DFT results

compound & space group & case & theory & remark & result \\
\hline
TaWMo$_2$N$_4$ & Amm2, #38 & - & hybrid DFT (HSE06) & - & near-Fermi-level density of states (DOS, window half-width ≈ 0.2 eV) 0.333 states/eV per atom \\
L21 FeCo$_2$Ga & - & +0.75% [111] uniaxial strain & DFT (PBEsol) & - & near-Fermi-level density of states (DOS, window half-width ≈ 0.2 eV) 0.288 states/eV per atom; mean magnitude of the group velocity on the Fermi surface 5.893 10⁵ m/s; degree of spin polarisation around E$_F$ 51.93 %; max. atomic spin moment m$_s$ 2.767 μB; energy relative to the unstrained structure 0.695 meV per atom; axial stress under uniaxial loading (tensile positive) 2.623 GPa \\
Ti2Zn2Sn & Cmmm & - & DFT (PBEsol) & - & wavenumber of the lowest-lying optical phonon at the Brillouin zone centre (negative if imaginary) 90.84 cm^-1; e-ph coupling constant 0.270; electronic mean free path ℓ at room temperature 4.094 nm \\
Sc$_2$RhPt & P4/mmm, #123 & - & hybrid DFT (HSE06) & without LO-TO splitting & maximum zone-center phonon frequency (no LO-TO splitting) 319 cm^-1 \\
TiAl3-type Pd3In & I4/mmm & - & r²SCAN-L & - & near-Fermi-level density of states (DOS, window half-width ≈ 0.2 eV) 0.397 states/eV per atom; mean magnitude of the group velocity on the Fermi surface 6.638 10⁵ m/s \\
ε-TaN & P$\bar{6}$2m, #189 & - & hybrid DFT (HSE06) & - & wavenumber of the lowest-lying optical phonon at the Brillouin zone centre (negative if imaginary) 154.0 cm^-1 \\
VGeSb & I4mm, #107 & - & PET-OMAD-S (machine-learned potential) & - & elastic constant C$_{44}$ 78.51 GPa; Poisson's ratio (Hill) 0.227; polycrystalline longitudinal sound velocity 5.166 km s⁻¹; aggregate shear-wave velocity V$_S$ 3.069 km s⁻¹; Debye temperature (elastic) 394.9 K \\
In$_4$Ga$_2$Sb$_3$As$_3$ & P3m1, #156 & - & AM05 & - & ΔE$_f$ -0.13 eV atom⁻¹ \\
CaV$_2$O$_6$ & C2/m, #12 & +1% [001] uniaxial strain & rev-vdW-DF2 & - & atomic volume 14.0 A^3/atom \\
Zr$_3$ON & R$\bar{3}$, #148 & - & hybrid DFT (HSE06) & - & near-Fermi-level density of states (DOS, window half-width ≈ 0.2 eV) 0.372 states/eV per atom \\
YZn$_2$Ge & P4/mmm, #123 & - & DFT (PBEsol) & without LO-TO splitting & maximum zone-center phonon frequency (no LO-TO splitting) 226 cm^-1 \\
RbKAuAs & P21/m & - & DFT (r2SCAN) & - & wavenumber of the lowest-lying optical phonon at the Brillouin zone centre (negative if imaginary) 42.94 cm^-1 \\